Simulation summary

Cl diffusion along the coincidence interface of Cu(111) with two sheets of 2H-MoS2, 19:12 coincidence cell, rotation angle 6.6°, MoS2 strained by -0.2% and -0.2% by rev-vdW-DF2 (remark: the same calculation in r2SCAN missed its lab check; an idealized interface) => migration barrier of the pair of substitutional Cl and a vacancy on Cu sites (along [-101]) 1.00 eV, migration barrier of the pair of substitutional Cl and a vacancy on Cu sites (along [1-21]) 1.00 eV